Calculated properties

r2SCAN run on intermetallic Mn₅FeCo₆ (space group Cmmm) finished: magnetization M = 2.10 Bohr magnetons per atom